Calculated properties

Q: What does MACE-MPA-0 (machine-learned potential) give for SrRhAs (P213)?
A: The average volume per atom is 24 A^3/atom.

Q: What does DFT (PBEsol) give for intermetallic TiNi3Al6 (Amm2, no. 38)?
A: The average volume per atom is 14 A^3/atom.

Task: estimate the DFT (PBEsol) result for intermetallic Mg3RhCu2 (P4/mmm, no. 123).
Answer: average volume per atom 15 A^3/atom

Q: What does DFT (PBEsol) give for LaNi2GeSb (P4/nmm)?
A: The average volume per atom is 18 A^3/atom.